Calculated properties

crystal & space group & case & functional & result \\
\hline
clinopyroxene CaNiGe$_2$O$_6$ & - & for T = 600 K & r2SCAN+U & frequency below which phonons contribute 50% of κ$_L$ in 100 nm grains 83 cm-1; frequency below which phonons contribute 90% of κ$_L$ in 100 nm grains 240 cm-1 \\
Ba$_3$Bi$_2$ & P$\bar{3}$m1, trigonal & for T = 300 K & r2SCAN+rVV10 & lattice thermal conductivity along the a axis 0.90 W/mK; b-axis lattice thermal conductivity 0.90 W/mK; κ$_{lat}$ (c axis) 0.94 W/mK \\
CoFeF4 & P21/c & - & r2SCAN+U and HSE06 & ε$_∞$ 2.40; lattice contribution to the static dielectric constant 3.82; index of refraction (n) 1.55; n$_{max}$ − n$_{min}$ 0.016; below-gap reflectance 0.047; electronic polarizability volume 5.45 Å³ per formula unit \\
double perovskite Sr$_2$EuSbO$_6$ & - & - & r2SCAN and HSE06 & ε$_∞$ 3.66; lattice contribution to the static dielectric constant 13.0; index of refraction (n) 1.91; n$_{max}$ − n$_{min}$ 0.010; below-gap reflectance 0.098; electronic polarizability volume 16.2 Å³ per formula unit \\